{"compound": "orthorhombic WTa3SiB4", "space_group": "#59", "method": "r2SCAN", "density [g/cm³]": 13.22, "energy above competing phases [meV/atom]": 74, "cohesive energy [eV/atom]": 7.45, "states at Fermi level [per eV per atom]": 0.21}
{"compound": "monoclinic InBiO4", "space_group": "#13", "method": "r2SCAN", "density [g/cm³]": 8.22, "energy above competing phases [meV/atom]": 28, "cohesive energy [eV/atom]": 3.97}
{"compound": "GGG (Ga5Gd3O12)", "method": "r2SCAN", "density [g/cm³]": 7.10, "energy above competing phases [meV/atom]": -44, "cohesive energy [eV/atom]": 5.79, "expt.": "density = 7.05 g/cm³ (garnet, from specific gravity)"}
{"compound": "Ti5Ge4", "space_group": "P41212", "method": "r2SCAN", "density [g/cm³]": 6.11, "energy above competing phases [meV/atom]": -19, "cohesive energy [eV/atom]": 5.06, "states at Fermi level [per eV per atom]": 0.66}
{"compound": "Co3Al4", "space_group": "R-3m", "method": "r2SCAN", "density [g/cm³]": 5.32, "energy above competing phases [meV/atom]": 100, "cohesive energy [eV/atom]": 4.47, "states at Fermi level [per eV per atom]": 0.63}
{"compound": "hexagonal Mo3P4", "space_group": "#194", "method": "r2SCAN", "density [g/cm³]": 6.42, "cohesive energy [eV/atom]": 4.97, "states at Fermi level [per eV per atom]": 0.214}
{"compound": "hexagonal Pr5Si4", "space_group": "#191", "method": "r2SCAN", "density [g/cm³]": 5.77, "energy above competing phases [meV/atom]": 27, "states at Fermi level [per eV per atom]": 0.70, "expt.": "Pr5Si4 (P41212): density = 5.829 g/cm³ (X-ray)"}
{"compound": "SrPdO3", "space_group": "Pbca", "method": "r²SCAN+rVV10", "density [g/cm³]": 6.02, "energy above competing phases [meV/atom]": -16, "cohesive energy [eV/atom]": 4.68}
{"compound": "rhombohedral AgPt6Hf", "space_group": "#166", "method": "r2SCAN", "density [g/cm³]": 19.05, "energy above competing phases [meV/atom]": 28, "cohesive energy [eV/atom]": 6.00, "states at Fermi level [per eV per atom]": 0.91}
{"compound": "tetragonal AgCuPd2", "space_group": "#123", "method": "r2SCAN", "density [g/cm³]": 10.86, "energy above competing phases [meV/atom]": 60, "cohesive energy [eV/atom]": 3.78, "states at Fermi level [per eV per atom]": 0.41}
{"compound": "monoclinic SrBa3C6", "space_group": "#8", "method": "r²SCAN+rVV10", "density [g/cm³]": 4.62, "energy above competing phases [meV/atom]": -3, "cohesive energy [eV/atom]": 5.65}
{"compound": "monoclinic Pt4SrP6", "space_group": "#15", "method": "r2SCAN", "density [g/cm³]": 9.15, "energy above competing phases [meV/atom]": -25, "cohesive energy [eV/atom]": 5.01}
{"compound": "SnO(SeO4)", "space_group": "C2/c", "method": "r²SCAN+rVV10", "density [g/cm³]": 4.70, "energy above competing phases [meV/atom]": 78, "cohesive energy [eV/atom]": 4.03}
{"compound": "orthorhombic InSr7", "space_group": "#63", "method": "r2SCAN", "density [g/cm³]": 2.98, "cohesive energy [eV/atom]": 2.03, "states at Fermi level [per eV per atom]": 0.70}
{"compound": "trigonal Ta3NaN4", "space_group": "#164", "method": "r²SCAN+rVV10", "density [g/cm³]": 11.64, "energy above competing phases [meV/atom]": 170, "cohesive energy [eV/atom]": 6.79, "states at Fermi level [per eV per atom]": 0.04}
{"compound": "orthorhombic Fe2SrOS2", "space_group": "#59", "method": "r²SCAN+rVV10", "density [g/cm³]": 4.20, "energy above competing phases [meV/atom]": -2, "cohesive energy [eV/atom]": 4.95}
{"compound": "trigonal BN", "space_group": "#156", "method": "r²SCAN+rVV10", "density [g/cm³]": 3.51, "energy above competing phases [meV/atom]": 30, "cohesive energy [eV/atom]": 6.93, "expt.": "BN (phase not stated): density = 2.25 g/cm³ (ceramic, 0 to 5% porosity), cohesive energy = 6.6885 eV per atom (single crystal, atomization enthalpy at 298.15 K)"}
{"compound": "Sr3BiI3", "space_group": "Pm-3m", "method": "r²SCAN+rVV10", "density [g/cm³]": 4.76, "energy above competing phases [meV/atom]": -12, "cohesive energy [eV/atom]": 3.52}
{"compound": "monoclinic CuAgO2", "space_group": "#12", "method": "r²SCAN+U+rVV10", "density [g/cm³]": 7.32, "energy above competing phases [meV/atom]": 47, "states at Fermi level [per eV per atom]": 0.13}
{"compound": "orthorhombic InPt2Cs2", "space_group": "#72", "method": "r²SCAN+rVV10", "density [g/cm³]": 7.32, "energy above competing phases [meV/atom]": 255, "cohesive energy [eV/atom]": 3.35, "states at Fermi level [per eV per atom]": 0.33}
{"compound": "monoclinic GaNaS2", "space_group": "#15", "method": "r²SCAN+rVV10", "density [g/cm³]": 3.05, "cohesive energy [eV/atom]": 3.71}
{"compound": "tetragonal Be4HgTe5", "space_group": "#119", "method": "r²SCAN+rVV10", "density [g/cm³]": 5.87, "energy above competing phases [meV/atom]": 33, "cohesive energy [eV/atom]": 3.23}
{"compound": "AgZn7Ta16O48", "space_group": "Cm", "method": "r²SCANh", "density [g/cm³]": 8.46, "energy above competing phases [meV/atom]": 31}
{"compound": "monoclinic Al2InP3", "space_group": "#9", "method": "r2SCAN", "density [g/cm³]": 3.29, "energy above competing phases [meV/atom]": 3, "cohesive energy [eV/atom]": 3.92}